PET-OMAD-S+D3(BJ) (machine-learned potential) run on Ca4Cd2As2BiSb (space group Cm, No. 8) finished: G_Hill = 25.32 GPa, VRH-averaged elastic modulus E = 64.09 GPa, Hill-averaged Poisson ratio = 0.265, polycrystalline longitudinal sound velocity = 3.754 km/s, transverse sound velocity v_t of the polycrystalline aggregate = 2.122 km/s, elastic-constant Debye temperature T_D = 238.5 K